Computed values

At the r2SCAN+SOC level, MgBa2F6 (I4/mmm, no. 139) (remark: doubtful) shows a hole effective mass (harmonic mean over directions) of 2.567 m_0.
According to r2SCAN+rVV10, a sheet of MnPdO4 (C2/m) (2 layers) (remark: not the ground state; doubtful) has a hole effective mass (harmonic mean over directions) of 2.708 m_0.
According to TASK, GaCuBe2S4 (I-42m, no. 121) has a hole effective mass (harmonic mean over directions) of 0.714 m_0.
At the rSCAN level, TlIn2N3O6 (C2) (remark: doubtful) shows a hole effective mass (harmonic mean over directions) of 1.172 m_0.
According to r2SCAN+D3(BJ)-ATM, HgK2Te2 (C2/m, no. 12) (remark: doubtful: it relaxed to a cell whose proportions differ from the given one's by over 8%) has a hole effective mass (harmonic mean over directions) of 1.647 m_0.
At the DFT (r2SCAN) level, Al5As3Sb2 (Cm, no. 8) (remark: doubtful: two programs disagree under PBEsol) shows a hole effective mass (harmonic mean over directions) of 0.358 m_0.
According to N12, K4Cu2SbBi (Amm2) (remark: doubtful) has a hole effective mass (harmonic mean over directions) of 0.600 m_0.
According to TASK, CdMgCa4P2As2 (Cm, no. 8) has a hole effective mass (harmonic mean over directions) of 0.738 m_0.
At the PBEsol+U level, NpLi2Na2O5 (Cm, no. 8) (remark: doubtful) shows a hole effective mass (harmonic mean over directions) of 2.551 m_0.
According to mTASK, SrSbO3 (C2/m, no. 12) (remark: doubtful) has a hole effective mass (harmonic mean over directions) of 0.776 m_0.
According to rVV10, a two-dimensional structure of Mo2Sn2S5Se3 (Cm, no. 8) (1L) (remark: doubtful) has a hole effective mass (harmonic mean over directions) of 0.707 m_0.
According to rev-vdW-DF2, PbSn5O8 (P-1, no. 2) has a hole effective mass (harmonic mean over directions) of 0.944 m_0 and an excess enthalpy over a mechanical mixture of P21/c Sn3O4 and P21/c Pb3O4 of 92.27 meV atom⁻¹.
At the DFT (r2SCAN) level, NiLaO6I (P312, no. 149) (remark: doubtful) shows a hole effective mass (harmonic mean over directions) of 3.954 m_0.
According to PBEsol+D3, InK4Br5 (I4/m, no. 87) has a hole effective mass (harmonic mean over directions) of 0.777 m_0.
According to DFT (r2SCAN), Ir4Sb3AsTe4 (P1, no. 1) (remark: doubtful) has a hole effective mass (harmonic mean over directions) of 0.301 m_0.
According to r2SCAN+rVV10, HgCd3SeTe3 (Cm, no. 8) has a hole effective mass (harmonic mean over directions) of 0.144 m_0.
At the r2SCAN+rVV10 level, a sheet of TiSnPtS6 (R3) (1 layer) shows a hole effective mass (harmonic mean over directions) of 0.509 m_0.
At the DFT (r2SCAN) level, RhKTe2 (R3m, no. 160) (remark: doubtful) shows a hole effective mass (harmonic mean over directions) of 0.671 m_0.
At the DFT (LDA) level, ZrSn2S5Se (Cm) (remark: doubtful) shows a hole effective mass (harmonic mean over directions) of 0.360 m_0.
According to DFT (r2SCAN), HfGeSi2O8 (Cmm2, no. 35) has a hole effective mass (harmonic mean over directions) of 1.743 m_0.
According to DFT (LDA), silver lanthanum double molybdate (I-4, no. 82) has a hole effective mass (harmonic mean over directions) of 5.444 m_0.
According to DFT (LDA), NbBiBa2O6 (C2/m, no. 12) (remark: doubtful) has a hole effective mass (harmonic mean over directions) of 0.394 m_0.
At the DFT (LDA) level, a two-dimensional structure of Sb2STe2 (Pm, no. 6) (thickness of 2 layers) shows a hole effective mass (harmonic mean over directions) of 1.407 m_0.
At the DFT (r2SCAN) level, BZO (R-3, no. 148) (remark: doubtful) shows a hole effective mass (harmonic mean over directions) of 2.997 m_0.